rhombohedral NaYTeSe [R3m, rhombohedral] | r2SCAN+rVV10 | electron DOS effective mass: 1.4 m_e | conduction band effective density of states N$_{c}$ at 300 K: 4e+19 per cm³ | energy separation to the next conduction band: 2.08 eV | m$_{h}$*: 0.62 m_e | hole density-of-states effective mass: 1.3 m_e | effective density of states for holes at T = 300 K: 3.9e+19 per cm³
CaPd3Ge2 [C2/m] | DFT-r2SCAN | minimum palladium–germanium bond distance d$_{min}$: 2.44 Å | minimum calcium–germanium bond distance d$_{min}$: 3.08 Å | minimum calcium–palladium bond distance d$_{min}$: 3.12 Å
tetragonal Ti$_{2}$V$_{2}$Ru [I4/mmm, tetragonal] | DFT-r2SCAN | G-modulus: 81.0 GPa | tensile modulus: 205 GPa | ν: 0.27 | ρ: 6.70 g/cc | K: 147 GPa | elastic anisotropy (universal index): 0.09
tetragonal Sc$_{3}$Ir$_{2}$Au [P4/mmm, tetragonal] | DFT-r2SCAN | calculated band-gap energy: 0.00 eV
triclinic Rb$_{2}$In$_{2}$B$_{2}$P$_{4}$O$_{16}$(OH)$_{2}$ [P$\bar{1}$, triclinic] | DFT-r2SCAN | rubidium 4p occupation number per atom: 6.0 | rubidium 4p band centre (filled states only, valence band top at zero): -7.93 eV | indium 5s occupation number per atom: 0.5 | indium 5s band centre (filled states only, valence band top at zero): -6.17 eV | indium 5p occupation number per atom: 0.8 | indium 5p band centre (filled states only, valence band top at zero): -4.46 eV
cubic YAg$_{3}$Ni$_{4}$O$_{12}$ [Im$\bar{3}$, cubic] | r2SCAN+U | Fermi-level density of states: 0.15 per eV per atom
hexagonal MoGe$_{2}$ [P6$_{2}$22, hexagonal] | DFT-r2SCAN | Bader volume averaged over Mo sites: 15.1 Å³ | Bader volume averaged over Ge sites: 15.0 Å³
GeNb3Te6 [Pnma] | r2SCAN+rVV10 | K: 32.0 GPa